With HSE, we obtain for Sn5SSe3Te [I4mm] (at 1.5 GPa) (remark: doubtful: the gap is so narrow that the bands may be crossed or inverted) a calculated band gap of 0.08 eV.
With r²SCAN, we obtain for divanadium pentasulfide (V2S5) [Pmmn] a mean electron effective mass of 1.30 m_e.
With WC, we obtain for CsBaHgBi [F-43m] (at the lattice parameters of RbBaHgBi) a mean electron effective mass of 0.14 m_e.
With TM, we obtain for MnFe2Sn3 [Cmmm] (remark: doubtful: it includes the strain energy of another functional's geometry) a formation energy of -0.02 eV/atom.
Calculations on Ta2MoMn [Fm-3m] with HSE yield a calculated band gap of 0.00 eV.
With mBJ, we obtain for Cu2B2S3Se [Pc] (uniaxial strain ∥ [100]: +3%) a median energy of the optical transitions of 6.294 eV.
Calculations on NbNiGe [Pnma] with r²SCAN yield a lattice constant a of 6.295 Å, a lattice constant b of 3.754 Å, a lattice constant c of 7.170 Å, a density of 8.790 g/cm³, a mean distance to the nearest neighbour of 2.448 Å and a shortest distance from Nb to its first shell of neighbours of 2.681 Å.
Calculations on Nb3V [Cmcm] with r²SCAN yield a density of states within about 0.2 eV of the Fermi level of 1.420 states/eV per atom.